Computed values

beta-H3Fe2O3Cl, cobalt dopant on an iron site (4-fold site), 1 in every 8 substituted / r²SCAN / unit cell dimension a: 6.941 Å / c: 14.36 Å / mean distance between the dopant and its 4 nearest neighbours: 2.066 Å / change in cell volume per atom: -0.200 %
YMn2Al2C [P4/mmm], neutral manganese vacancy, 24-site supercell, all Δμ = 0 relative to the elemental phases / HSE06 (remark: doubtful: it includes the strain energy of another functional's geometry) / energy of formation: -0.88 eV
Cd5HgTe6(100) surface [C2], film thickness 20.7 Å / WC / IP: 5.07 eV
CaZn2Al2(110) surface [P4/nmm], film thickness 4.1 Å / r²SCAN / average nearest-neighbor distance: 2.634 Å / film thickness (nucleus to nucleus): 2.616 Å / min. internuclear distance: 2.519 Å